First-principles data

With harmonic transition-state theory on rev-vdW-DF2, we obtain for the reaction TiCpCl3* → Ti(cyclo[CCHCHCHCH])Cl3* + H* on Al-terminated Al3Ti(110) precovered with 8.6 Cl per nm² (slab cell with a surface area of 1.4 nm²) (remark: this method missed its lab check on clean surfaces' barriers; the surface itself rearranges; the layer rearranges into a higher form than its reference, and a lower one may exist; may include a further rebuilding of the surface; the layer is metastable; may be too fast, as any rise to the separated fragments isn't counted) a log10 of the reactive sticking probability at 300 °C, assuming no blocking by the layer of -17.7.
With r²SCAN on r²SCAN+rVV10 geometries, we obtain for a surface O atom (bonded to H and Al, and to Nb of the adsorbate; donating an H bond to O; 0.8 Å above the adsorbate-free surface's top heavy atom) beside intact adsorbed NbCl5 on hydroxylated (0001) surface of α-Al₂O₃ with a bridging OH density of 15.3 nm⁻² (θ = 0.73 nm⁻²) (remark: a bond of the surface opens) a Bader atomic charge q(O) in the electronic ground state of -1.33 e and a net Bader charge of the core-ionized oxygen atom, core-hole charge included of -0.87 e.